crystal & space group & system & functional & remark & specific surface energy [J/m^2] \\
\hline
MgZnSSe & R3m & (11-20) surface, 6.0 Å film & DFT-r2SCAN & doubtful: it includes the strain energy of another functional's geometry & 0.5 \\